Compound, Symmetry, Functional, Remark, Bulk modulus [GPa]
rhombohedral SrNiAl2, "R3m, no. 160", PET-OMat-S (machine-learned potential), -, 55
tetragonal NbRu3Co2Al4, "P4mm, no. 99", DFT (r2SCAN), -, 207
AgCu7, I4/mmm, DFT (PBEsol), -, 160
rhombohedral Cd2Zn3S2Te3, "R3m, no. 160", Stillinger-Weber (force field), -, 64
CsRbAg6Te3S, Cm, hybrid DFT (HSE06), -, 9
CmCl3, P63/m, DFT (PBEsol), -, 40
rhombohedral ZrV3C4, "R-3m, no. 166", PET-MAD-S 1.6 (machine-learned potential), -, 238
tetragonal Sc4ZrAg, "P4/mmm, no. 123", DFT (PBEsol), -, 69
monoclinic Ga2Al3BSb2As4, "Cm, no. 8", MACE-MPA-0 (machine-learned potential), -, 65
tetragonal Y5PdCu4, "P4/mmm, no. 123", DFT (PBEsol), -, 82
tetragonal HfZr3N4, "P4/mmm, no. 123", DFT (PBEsol), -, 273
Mn3CuIn4, I4/mmm, SevenNet-0 (machine-learned potential), not the ground state, 74